Computed values

## the reaction Sc(Me-amd)Cp2* + H* → ScCp2* + HMe-amd* on Sc/Si-terminated ScSi(010) (axes c < a < b), HMe-amd: N,N'-dimethylacetamidine, Me-amd: N,N'-dimethylacetamidinate
rev-vdW-DF2 results
remark: this method puts whole depositions too far uphill; an adsorbate's ring lies on the surface, and has nearly left its metal
ΔE_rxn (species adsorbed separately): 1.09 eV

## reaction Al(CH3CH(CH2)CH3)(Cp)* → Al(Cp)* + CH3CH(CH2)CH3* on Al/Cu-terminated η2-CuAl(001) (axes b < c < a)
RPBE//rev-vdW-DF2 results
remark: this method puts whole depositions too far uphill
ΔE_rxn (species adsorbed separately): -0.55 eV